Computed values

formula	experiment	theory	calculated band gap [eV]
CsCl-type potassium bromide	KBr (phase not stated): band gap 7.4 eV (single crystal, direct)	PBE+D3(BJ)	4.09